Formula & Functional & Remark & Result \\
\hline
crystalline PdRe/amorphous zirconia interface & r2SCAN & a learned potential made the glass & workfunction of the detached gate metal 4.975 eV; ideal work of separation with unrelaxed surfaces 2.123 J m⁻² \\
Pm-3m HoMg(110) on P-3m1 Ge2Sb2Te5(0001) & r2SCAN+rVV10 with HSE06 band edges & this method failed a lab check: a barrier's change between two metals on one substrate; 4f levels left out & Schottky barrier height for electrons -0.01 eV; Schottky barrier height for holes 0.34 eV \\
rhombohedral antimony(0001) deposited on orthorhombic MgTe₂O₅(010) & r2SCAN+rVV10 & this method failed a lab check: work of separation & ideal work of separation (W_sep) 0.28 J m⁻² \\
cadmium(0001) on a V-terminated A15-structured trivanadium silicide (111) substrate & r2SCAN+rVV10 & - & separation work 2.31 J m⁻²; work of adhesion Wad (at most 2γ_metal) 0.92 J m⁻²; Young's contact angle 0 deg; interface distance d_int 2.01 Å \\